Within r2SCAN on HSE06 geometries, Fe_Ga-V_N in wurtzite GaN (charge +3, spin 5/2, about C3v symmetry, nucleus: Ga with 4 N at 1.93 to 1.95 Å, 5.0 Å from the atom with the most spin, mean of 3 alike) is found to have a C_Q(⁶⁹Ga) of -7.91 MHz and a Voronoi atomic spin population ρ of 0.001 electrons.
Fe_Ga in monoclinic Ga2O3 (charge +1, spin 2, on the Ga site with 6 O at a mean 2.00 Å, about C1 symmetry, nucleus: Ga with 4 O at 1.82 to 1.90 Å, 3.32 Å from the atom with the most spin) was studied in HSE06 (remark: the ground state is unsure), where its C_Q(⁶⁹Ga) equals 22.0 MHz, its EFG asymmetry parameter η equals 0.31, its Voronoi atomic spin population ρ equals 0.005 electrons, its s-projected spin magnetization within the atom's PAW sphere equals 0.002 electrons, its local p-channel spin population (PAW-sphere projection) equals 0.003 electrons and its N_d↑ − N_d↓ in the atom's PAW sphere equals 0.001 electrons.
Within r2SCAN on HSE06 geometries, Re_Ga in InGaZnO4 (space group P2/m) (Ga and Zn ordered in rows, charge +3, spin 1/2, about Cs symmetry, nucleus: Ga with 4 O at 1.84 to 1.93 Å, 3.29 Å from the atom with the most spin) is found to have a C_Q(⁶⁹Ga) of 15.2 MHz and a Voronoi atomic spin population ρ of 0.010 electrons.
Within r2SCAN on HSE06 geometries, Ga_Zn-V_Zn in wurtzite ZnO (space group P6_3mc) (charge +1, spin 1, about Cs symmetry, nucleus: Ga with 4 O at 1.81 to 1.90 Å, part of the defect, 4.77 Å from the atom with the most spin) is found to have a C_Q(⁶⁹Ga) of -19.9 MHz and a Voronoi atomic spin population ρ of 0.000 electrons.